Simulation summary

Task: estimate the r²SCAN+rVV10 result for the band of the rock of CH3 bonded to C (mixed with the skeletal bend at CH bonded to two C and N; the 7th highest in wavenumber of 8 such; one mode per cell) at the reacting site after the step SiH3(NiPr2) → SiH3* + NiPr2* on bare (110)-oriented Mo (simulation cell of 1.1 nm²) (remark: not checked against measurements; the product may have lower forms).
Answer: infrared intensity (per cell, field normal to the surface) 0.9 km/mol

Q: What does r²SCAN+rVV10 give for the band of the Si-O stretch of OH bonded to Si (mixed with the motion of the slab's own bonds; 4 modes per cell) at the reacting site before the step Mg-O-H* + HfCl4 → Mg-O-HfCl3* + HCl (earlier: MgCp2 binds at O-H and loses Cp as CpH, then H2O replaces the grafted group's Cp with OH, releasing CpH) on hydroxylated α-cristobalite SiO₂(101) (single silanols, 4.9 OH/nm²) (simulation cell of 1.6 nm²) (remark: not checked against measurements; other bonds also changed, which the equation doesn't show)?
A: The infrared intensity (per cell, field normal to the surface) is 360 km/mol.

Task: estimate the DFT-PBEsol result for the band of the antisymmetric La-O stretch of O bonded to Hf and three La (one mode per cell) at the reacting site after the step HfCl4 → HfCl3* + Cl* on adsorbate-free hexagonal La₂O₃(0001) (simulation cell of 1.2 nm²) (remark: not checked against measurements; other bonds also changed, which the equation doesn't show; the product may have lower forms; less sure, as it couples to atoms that were held).
Answer: infrared intensity (per cell, field normal to the surface) 9.7 km/mol

Task: estimate the rev-vdW-DF2 result for the band of the bend of CH bonded to two C and Ir (the 6th highest in wavenumber of 6 such; 3 modes per cell) at the reacting site after the step RuCp2 → Ru(C5H5)* + C5H5* on Ir(111) surface with a (2×2) overlayer of O in fcc hollows at 0.25 ML coverage (simulation cell of 1.0 nm²) (remark: not checked against measurements; the product may have lower forms).
Answer: infrared intensity (per cell, field normal to the surface) 7.0 km/mol

Q: What does r²SCAN+rVV10 give for the band of the antisymmetric Si-C stretch of CH3 bonded to Si (mixed with the rock of CH3 bonded to Si; the lower in wavenumber of 2 such; one mode per cell) at the reacting site after the step SiMe3Cl → SiMe3* + Cl* on clean p(2×2)-reconstructed Si(100) surface with asymmetric dimers (simulation cell of 1.2 nm²) (remark: not checked against measurements; the product may have lower forms)?
A: The infrared intensity (per cell, field normal to the surface) is 0.3 km/mol.

Q: What does r²SCAN+rVV10 give for the band of the umbrella of CH3 bonded to N (2 modes per cell) at the reacting site after the step Ge-H* + SiMe3(NMe2) → Ge-NMe2* + SiHMe3 on Ge(100)-(2×1), with one H on each dimer atom (1.3 nm² cell) (remark: not checked against measurements; the product may have lower forms)?
A: The infrared intensity (per cell, field normal to the surface) is 2.8 km/mol.

Q: What does DFT-PBEsol give for the band of the antisymmetric N-C stretch of CH3 bonded to N (3 modes per cell) at the reacting site after the step N-H* + Hf(NMe2)4 → N-Hf(NMe2)3* + HNMe2 on β-Si₃N₄(10-10) surface terminated with 4.5 NH₂ and 4.5 NH per nm² (simulation cell of 1.3 nm²) (remark: not checked against measurements; the product may have lower forms; rough, from few k-points)?
A: The infrared intensity (per cell, summed over both in-plane directions) is 120 km/mol.

Q: What does DFT-PBEsol give for the band of the Mo-O stretch of O bonded to Mo and W (one mode per cell) at the reacting site after the step MoOCl4 → MoOCl3* + Cl* on bare (110)-oriented W (simulation cell of 1.1 nm²) (remark: not checked against measurements; the product may have lower forms)?
A: The infrared intensity (per cell, field normal to the surface) is 0.1 km/mol.